First-principles data

| Compound | Case | Method | Remark | Intensity-weighted band center in the harmonic approximation [1/cm] |
|---|---|---|---|---|
| α-cristobalite SiO2(101) with 4.9 single silanols per nm² | band of the rock of CH3 bonded to C (mixed with the C-O stretch of O bonded to C and Hf; the 2nd highest in wavenumber of 5 such; 2 modes per cell) at the reacting site after the step O-H* + Hf(OiPr)4 → O-Hf(OiPr)3* + iPrOH, 1.6 nm² cell | GGA-PBEsol | such values missed their lab check in r2SCAN+rVV10; another conformer than in r2SCAN+rVV10; the product may have lower forms | 1107 |